First-principles data

crystal; case; functional; remark; zinc 2p3/2 ionisation energy referred to the adsorbate-free surface's vacuum level after calibration against a single measured line [eV]
clean a-InGaZnO4 slab; "surface Zn atom (bonded to 3 O, and to O of the adsorbate; 1.8 Å below the adsorbate-free surface's top heavy atom) beside intact adsorbed Mo(CO)6, surface concentration Γ = 0.86 nm⁻²"; PBEsol ΔSCF on r²SCAN+rVV10 geometries; "its lab check passed, but had no case like this; one small patch, and a learned potential made the glass; its calibration, in a metal, may not carry over"; 1027.60
hydroxyl-terminated wurtzite ZnO(0001) with bridging OH at a surface density of 5.6 nm⁻²; "surface Zn atom (bonded to 3 O, and to O of the adsorbate; 1.3 Å below the adsorbate-free surface's top heavy atom) beside reacted acetic acid (split into C2H3O2 (on Zn) and H (on O)), surface concentration Γ = 0.92 nm⁻²"; r²SCAN ΔSCF on r²SCAN+rVV10 geometries; "the slab has an unscreened polarization field; the slab's own field lowers the top's lines by roughly 0.2 eV against the substrate's; its calibration, in a metal, may not carry over; other products may be lower"; 1024.19